MgCdSeS (Pc) by PBEsol => mean electron mass 0.16 m_e
FrBe2BO3F2 (R32) by PBEsol => calculated band gap 5.6 eV
ordered Sc0.5Al0.5N (P3m1), external pressure of 7.5 GPa by PBE0 => calculated smallest direct gap 5.284 eV
intermetallic MgAg2Cu (I4/mmm), -1.2% isotropic strain within the (110) plane by HSE06 => density of states within about 0.2 eV of the Fermi level 0.244 states/eV per atom, mean Fermi velocity 14.79 10⁵ m/s, energy relative to the unstrained cell 2.178 meV/atom, mean in-plane stress, positive in tension -1.750 GPa
LiCo2Ge (lithium cobalt germanide) (Fm-3m) by r2SCAN => electron-phonon coupling constant λ 0.112, electrons' mean free path at 300 K 22.43 nm
Zr6ScGa2N3 (zirconium scandium gallium nitride) (C2/m) by HISS => density of states within about 0.4 eV of the Fermi level 0.504 states/eV per atom
intermetallic MoAu3 (P6_3/mmc), at the lattice parameters of MoIr3 by HSEsol+SOC => density of states within about 0.2 eV of the Fermi level 0.545 states/eV per atom
BeCdGeS4 (I-4) by r2SCAN+D3(BJ) (remark: doubtful) => hole mass (harmonic mean over directions) 0.556 m_e
intermetallic Co2CuIn (P4/mmm) by PET-OMat-S (machine-learned potential) (remark: doubtful: it relaxed to a cell whose proportions differ from the given one's by over 8%) => highest zone-centre vibration of the computed cell 255.7 cm⁻¹
AlTe (aluminum telluride) (R3m) by RPA@r2SCAN => energy of formation -0.6 eV/atom
Sr6ZrO8 (strontium zirconium oxide) (Fm-3m), external pressure of 2 GPa by rigid-ion Morse (force field) => volume 17 Å³/atom
Mg2Cd4SeSTe4 (C2) by PBEsol0+SOC => volume 27 Å³/atom